## reduced-density amorphous InGaZnO₄ (ρ = 4.75 g cm⁻³), O atom (bonded to 2 In and 1 Zn; 3.04 Å from the defect) at interstitial H (charge -1; as H on metal; nearest metals Zn at 1.6 Å, In at 2.5 Å, Zn at 2.7 Å, Zn at 3.0 Å and In at 3.1 Å)
HSE06 on r2SCAN geometries results
remark: such values missed their lab check; a learned potential made the glass; usually not the lowest form at this charge; includes a lasting rearrangement of the glass
quadrupole coupling C_Q of ¹⁷O: 5.66 MHz